compound, space group, functional, result
Au2InAl2, P63/mmc, r2SCAN, DOS(EF) 0.35 per eV per atom
La5Cu4GaAl15, "I4mm, tetragonal", r2SCAN, real part ε1 of the complex permittivity for 633 nm light -3.1; imaginary part of the dielectric function at 633 nm 26